First-principles data

Within r2SCAN ΔSCF, the Au_i defect in monoclinic hafnium dioxide (charge +3, atom: Au with 4 O at 1.98 to 1.99 Å and 2 Hf at 2.64 Å, part of the defect) (remark: such values missed their lab check, which had only other elements; the frozen core may make Au's shifts too large) is found to have an Au 4f core-level binding energy shift relative to substitutional Au on the Hf site in charge state -3 of 4.62 eV, an Au 4f initial-state CLS vs. Au_Hf (q = -3) of 5.20 eV and a final-state component of the Au 4f CLS (vs. Au_Hf with q = -3) of -0.58 eV.